We ran transition-state theory on ωB97M-V//r2SCAN+rVV10 on the reaction MoO2Br* + H2 → MoHOBr(OH)* on methyl-modified amorphous SiO2 (SiOCH surrogate, 2.8 Si-CH3 and 1.4 OH groups/nm²) with O-H* converted to O-MoO2Br* by MoO2Br2 through HBr elimination (surface cell area 1.45 nm², p = 10 Pa) (remark: not checked against measurements; one patch of a glass that a learned potential made; the product can fall back, so it assumes a further step that takes 1 s; the slab may have a lower form; with estimated vibrations) and found that its log10 of the site-normalised net rate (s⁻¹) at 150 °C, parallel reactions not considered is -17.6, its log10 of the site-normalised net rate (s⁻¹) at 250 °C, parallel reactions not considered is -15.8, its log10 of the site-normalised net rate (s⁻¹) at 350 °C, parallel reactions not considered is -15.2 and its log10 of the site-normalised net rate (s⁻¹) at 450 °C, parallel reactions not considered is -14.7.
We ran transition-state theory on optB88-vdW//r2SCAN+rVV10 on the reaction Ru(dmbd)(CO)3 → C9H9O3Ru* + H* (by C-H scission; Ru(dmbd)(CO)3 = tricarbonyl(2,3-dimethylbutadiene)ruthenium) at a full inhibitor layer of bis(dimethylamino)dimethylsilane (bound by SiMe2(NMe2)2 → SiC6H17N2* + ½ H2; 1.9 per nm²) on bare ruthenium(0001) (surface cell area 1.57 nm², p = 10 Pa) (remark: not checked against measurements; an unconfirmed saddle; assumes that the H is carried off; the inhibitors move aside, over an unknown barrier; with estimated vibrations) and found that its log10 of the site-normalised net rate (s⁻¹) at 150 °C, parallel reactions not considered is -11.6, its log10 of the site-normalised net rate (s⁻¹) at 250 °C, parallel reactions not considered is -9.9 and its log10 of the site-normalised net rate (s⁻¹) at 350 °C, parallel reactions not considered is -8.8.
We ran transition-state theory on rev-vdW-DF2//r2SCAN+rVV10 on the reaction RuO4 → RuO4* (in which the surface's Si-N bond parts) on amorphous Si3N4 with 4.3 NH2 and 4.3 NH per nm² (1.16 nm² cell, gas at 10 Pa) (remark: this method missed its lab check on sticking probabilities; an electron probably moves on adsorption; an unconfirmed saddle; its edge-sharing tetrahedra may be unusually reactive; its electronic state is in doubt; one patch of a glass that a learned potential made; the slab has a lower form; with estimated vibrations) and found that its log10 of the site-normalised net rate (s⁻¹) at 150 °C, parallel reactions not considered is -5.2, its log10 of the site-normalised net rate (s⁻¹) at 250 °C, parallel reactions not considered is -4.8, its log10 of the site-normalised net rate (s⁻¹) at 350 °C, parallel reactions not considered is -5.9 and its log10 of the site-normalised net rate (s⁻¹) at 450 °C, parallel reactions not considered is -6.8.
We ran transition-state theory on r2SCAN+rVV10 on the reaction BuSH → C4H9* + S* + H* (in which further bonds part too; BuSH = butanethiol) on bare tungsten(110) (surface cell area 1.13 nm², p = 10 Pa) (remark: this method missed its lab check on sticking probabilities; a lower path may exist; other bonds change too; with estimated vibrations) and found that its log10 of the site-normalised net rate (s⁻¹) at 150 °C, parallel reactions not considered is 3.2, its log10 of the site-normalised net rate (s⁻¹) at 250 °C, parallel reactions not considered is 4.3, its log10 of the site-normalised net rate (s⁻¹) at 350 °C, parallel reactions not considered is 4.3 and its log10 of the site-normalised net rate (s⁻¹) at 450 °C, parallel reactions not considered is 4.3.
We ran transition-state theory on rev-vdW-DF2//r2SCAN+rVV10 on the reaction MoO2(acac)2 → C10H13MoO6* + H* (by C-H scission; MoO2(acac)2 = bis(acetylacetonato)dioxomolybdenum) at a full inhibitor layer of (dimethylamino)trimethylsilane (bound by SiMe3(NMe2) → SiC5H14N* + ½ H2; 2.0 per nm²) on bare molybdenum(110) (surface cell area 1.54 nm², p = 10 Pa) (remark: not checked against measurements; a higher saddle may lie on the way; an unconfirmed saddle; the inhibitors move aside, over an unknown barrier; with estimated vibrations) and found that its log10 of the site-normalised net rate (s⁻¹) at 150 °C, parallel reactions not considered is 4.2, its log10 of the site-normalised net rate (s⁻¹) at 250 °C, parallel reactions not considered is 4.1 and its log10 of the site-normalised net rate (s⁻¹) at 350 °C, parallel reactions not considered is 4.1.
We ran transition-state theory on optB88-vdW//r2SCAN+rVV10 on the reaction triazole → C2H2N3* + H* (by N-H scission, on the surface's metal atoms; triazole = 1,2,4-triazole) on bare TiN(100) slab (surface cell area 1.16 nm², p = 10 Pa) (remark: r2SCAN+rVV10 missed its lab check on sticking probabilities; assumes that the H is carried off; with estimated vibrations) and found that its log10 of the site-normalised net rate (s⁻¹) at 150 °C, parallel reactions not considered is 1.8, its log10 of the site-normalised net rate (s⁻¹) at 250 °C, parallel reactions not considered is 1.6, its log10 of the site-normalised net rate (s⁻¹) at 350 °C, parallel reactions not considered is 1.4 and its log10 of the site-normalised net rate (s⁻¹) at 450 °C, parallel reactions not considered is 1.3.
When the reaction SiMe3(NHSiMe3) → SiMe3* + NHSiMe3* (SiMe3(NHSiMe3) = hexamethyldisilazane) on amorphous HfO2 with 6.7 OH per 100 Å² of surface (surface cell area 1.19 nm², p = 10 Pa) is calculated with transition-state theory on ωB97M-V//r2SCAN+rVV10 (remark: r2SCAN+rVV10 missed its lab check on sticking probabilities; a product has no bond to the surface, and might desorb; one patch of a glass that a learned potential made; the product can fall back, so it assumes a further step that takes 1 s; with estimated vibrations), the log10 of the site-normalised net rate (s⁻¹) at 150 °C, parallel reactions not considered is -6.9, the log10 of the site-normalised net rate (s⁻¹) at 250 °C, parallel reactions not considered is -8.7, the log10 of the site-normalised net rate (s⁻¹) at 350 °C, parallel reactions not considered is -10.0 and the log10 of the site-normalised net rate (s⁻¹) at 450 °C, parallel reactions not considered is -10.9.
When the reaction O-H* + Ru(cymene)(chd) → O-Ru(cymene)(chd·H)* (Ru(cymene)(chd) = (1,3-cyclohexadiene)(p-cymene)ruthenium) on amorphous Al2O3 with 7.2 OH per 100 Å² of surface (surface cell area 1.11 nm², p = 10 Pa) is calculated with transition-state theory on rev-vdW-DF2//r2SCAN+rVV10 (remark: this method missed its lab check on sticking probabilities; a lower path may exist; crowded by its periodic images; includes a surface proton's move; one patch of a glass that a learned potential made; the product can fall back, so it assumes a further step that takes 1 s; the saddle may be that of another motion; the slab has a lower form), the log10 of the site-normalised net rate (s⁻¹) at 150 °C, parallel reactions not considered is -13.0, the log10 of the site-normalised net rate (s⁻¹) at 250 °C, parallel reactions not considered is -13.6, the log10 of the site-normalised net rate (s⁻¹) at 350 °C, parallel reactions not considered is -14.0 and the log10 of the site-normalised net rate (s⁻¹) at 450 °C, parallel reactions not considered is -14.3.
When the reaction [C2H3O2]* + Hf(NMe2)4 → NMe2* + [C2H3O2]Hf(NMe2)3* (Hf(NMe2)4 = tetrakis(dimethylamido)hafnium) at a full inhibitor layer of acetic acid (bound by AcOH + OH* → C2H3O2* + H2O; 5.6 per nm²) on Cu2O(100) model of the Cu native oxide, with 5.6 bridging OH sites per nm² (surface cell area 1.43 nm², p = 10 Pa) is calculated with transition-state theory on r2SCAN+rVV10 (remark: not checked against measurements; an unconfirmed saddle; in the adsorbed product the ligand only bridges to the surface; the product can fall back, so it assumes a further step that takes 1 s; with estimated vibrations), the log10 of the site-normalised net rate (s⁻¹) at 150 °C, parallel reactions not considered is -16.2, the log10 of the site-normalised net rate (s⁻¹) at 250 °C, parallel reactions not considered is -16.9 and the log10 of the site-normalised net rate (s⁻¹) at 350 °C, parallel reactions not considered is -17.4.
We ran transition-state theory on rev-vdW-DF2//r2SCAN+rVV10 on the reaction Hf(NEtMe)4 → C12H31HfN4* + H* (by C-H scission; Hf(NEtMe)4 = tetrakis(ethylmethylamido)hafnium) at a full inhibitor layer of pyridine (bound by pyridine → C5H4N* + ½ H2; 4.7 per nm²), less one molecule per cell, on bare copper(111) (surface cell area 1.48 nm², p = 10 Pa) (remark: not checked against measurements; assumes that the H is carried off; with estimated vibrations) and found that its log10 of the site-normalised net rate (s⁻¹) at 150 °C, parallel reactions not considered is -15.8, its log10 of the site-normalised net rate (s⁻¹) at 250 °C, parallel reactions not considered is -13.6 and its log10 of the site-normalised net rate (s⁻¹) at 350 °C, parallel reactions not considered is -12.1.